Simulation summary

Compound & System & Functional & Remark & Segregation-induced change in GB specific resistance [fΩ m²] & Specific resistance [fΩ m²] & Average electron reflection coefficient [%] & Area-normalised Landauer conductance, G/A [×10¹⁵ S/m²] \\
\hline
boron at the Σ11 [1-10](332) symmetrical tilt grain boundary in body-centered cubic molybdenum & interstitial solute, 4.3×10¹⁴ atoms/cm² & LAK + Landauer transport & the same calculation in r2SCAN missed its lab check on pure metals' clean boundaries; may not be converged & 0.179 & 1.14 & 56.8 & 0.4999 \\